Calculated properties

According to r2SCAN+rVV10, RbNbSe3 in Cmc21 has a reflectance at 450 nm of 31 %, a reflectance at 550 nm of 33 %, a reflectance at 633 nm of 37 % and a reflectance at 650 nm of 36 %.